rev-vdW-DF2 predicts that the dissociation of SiCl4* into SiCl3* and Cl* on the Si-terminated Mo3Si(110) surface precovered with 5.9 Si atoms/nm² (in-plane cell area 1.35 nm²) has a Si-Cl bond length in the transition state (breaking bond) of 2.21 Å, an absolute value of the transition-state imaginary frequency, frozen slab of 58 cm-1, a total net Bader charge of the adsorbed species in the TS geometry of -0.37 e and a ZPE(TS) − ZPE(reactant state) of -0.03 eV.